Calculated properties

MACE-MPA-0 (machine-learned potential) predicts that Ba1 I2 O1 Sr1 (space group Ima2, orthorhombic) has a formation energy of -2.3 eV/atom.
SCAN predicts that ordered W0.25Mo0.75Se2 (space group Pmm2, orthorhombic) (remark: doubtful: it includes the strain energy of another functional's geometry) has a formation energy of -0.6 eV/atom.
r2SCAN gives TaAsO5 (space group Pnma) (remark: doubtful: it includes the strain energy of another functional's geometry) a formation energy of -2.2 eV/atom.
PBE gives Ge2 Pd6 Si1 (space group P3, trigonal) a formation energy of -0.6 eV/atom.
r2SCAN predicts that As3 Ba2 Bi1 Pd4 (space group I4mm, tetragonal) has a formation energy of -0.8 eV/atom.
LAK gives Pd1 Pt1 Te4 (space group C2/m, monoclinic) (remark: doubtful: it includes the strain energy of another functional's geometry) a formation energy of -0.3 eV/atom.
PBE gives Ta2NbC3 (space group Immm) a formation energy of -0.7 eV/atom.
PBE gives YScP2O8 (space group I-4m2) (remark: doubtful: it includes the strain energy of another functional's geometry) a formation energy of -2.9 eV/atom.